Computed values

Calculations on the Σ7 (21-30)[0001] symmetric tilt grain boundary in hcp Os with r2SCAN yield a smallest distance between two Os atoms of 2.46 Å.